cubic LiInCo4Se8 (F-43m, #216) was studied in LDA, where its E_f equals -0.35 eV/atom.
ScTaAg2Ga2 (Pmc21) was studied in r²SCAN, where its ρ_calc equals 9.287 g/cc, its mean nearest-neighbour (NN) spacing equals 2.611 Å, its lattice parameter along the a axis equals 4.024 Å, its b-axis lattice constant equals 7.919 Å, its unit cell dimension c equals 6.522 Å and its first-shell ⟨d⟩ at the Ag site equals 2.832 Å.
hexagonal Zr5CoSb3 (P63/mcm, #193) was studied in PBE, where its magnetic moment per atom equals 0.00 μ_B/atom.
MnP-type platinum silicide was studied in r²SCAN, where its calculated band gap equals 0.00 eV. Measurements on it find a band gap of 0 eV (B31, a metal, no gap).
orthorhombic PtNi3Si4 (Cmmm, #65) was studied in LAK, where its DOS within ~0.2 eV of EF equals 0.276 states/eV per atom.
cubic SrPbO3 (strontium plumbate) (Pm-3m, #221) was studied in r²SCAN (remark: without LO-TO splitting), where its top zone-centre optical mode equals 635 cm⁻¹.
Within r²SCAN, monoclinic PtNi3Ge2Si2 (Pm, #6) is found to have a cell volume per atom of 13.4 A^3/atom.
monoclinic Ge2Sc2Te5 (Cm, #8) was studied in PET-OMat-S (machine-learned potential), where its min. optical phonon freq. at Γ (imag. as negative) equals -37.84 cm⁻¹.
orthorhombic OsSnO (Pmn21, #31) (under biaxial strain of +2.4% in the (001) plane) was studied in PBEsol, where its cell volume per atom equals 15.6 A^3/atom.
MnGa4 (Im-3m) was studied in PBE, where its cell volume per atom equals 17.9 A^3/atom.
orthorhombic AlCu (Pmmn, #59) was studied in r²SCAN, where its DOS within ~0.2 eV of EF equals 0.221 states/eV per atom and its ⟨vF⟩ equals 8.819 10⁵ m/s.
Pb2TiSnO6 (Pmm2) was studied in MACE-MPA-0 (machine-learned potential), where its min. optical phonon freq. at Γ (imag. as negative) equals -40.93 cm⁻¹.